DFT results

bixbyite In₂O₃, Ag dopant on an In site (Ag_In), minimum-energy configuration at every charge state by DD-r2SCAN (remark: the supercell may bias an open shell's anisotropy; not checked against measurements) → lowest principal value of the force dipole tensor at defect charge q = +1, Fermi level at the top of the valence band (positive when it dilates the crystal) -5.7 eV, intermediate principal double-force moment of the defect (elastic dipole, positive = expansive), charge +1, Fermi level at the top of the valence band -1.9 eV, largest principal value of the elastic dipole tensor in charge state +1 with the Fermi level at the VBM (positive for lattice expansion) -0.5 eV